[DFT-r2SCAN] NiPtO2 (R-3m): maximum magnetic moment on an individual atom = 1.11 μB, magnetization = 0.28 T, absolute spin polarisation at the Fermi level = 79 %, min(E_non-FM) − E_FM = 25 meV per magnetic atom
[r2SCAN+rVV10] Fe2RuTe3Se3 (P2_12_12_1, orthorhombic), (100) face, NM calculation: specific surface energy = 1.10 J m-2
[r2SCAN+DMFT at 600 K with a fixed double counting] Zr2VCo (Pnma, orthorhombic), double counting: fixed, bands: r2scan, kelvin: 600: change in resistivity ρ on lowering the assumed scattering rate from Γ to Γ/10 = 60 %
[AMSET without the carriers' screening of phonons (r2SCAN's bands fitted to HSE06's, with spin-orbit coupling)] Cu2CdGeSe2S2 (C2, monoclinic): relative contribution of polar optical phonons to hole scattering in the pure crystal at 600 K = 95 %, AMSET p-type PF_best/PF_worst at 600 K and the optimal doping for the best axis = 1.3, (S²σ)_max for hole doping along the highest-PF axis (AMSET, T = 600 K) = 30.6 μW/(cm K²), AMSET electrical conductivity at 600 K for a hole concentration of 10¹⁹ cm⁻³ = 37 S/cm, AMSET carrier mobility at a p-type doping level of 10¹⁹ cm⁻³ and T = 600 K = 23 cm2/V·s